DFT results

compound & method & remark & distance to the nearest As atom (at its lowest site) [Å] & height above the clean surface's outermost atom (at its lowest site) [Å] & Bader charge (at its lowest site) [e] & magnitude of its Hirshfeld spin moment (at its lowest site) [μB] \\
\hline
individual Au atom on an uncovered InAs(110) substrate & r²SCAN+rVV10 & the adatom is metastable, as it's lower once it enters or rearranges the surface; the program warned about an electronic state & 2.50 & 0.43 & -0.35 & 0.24 \\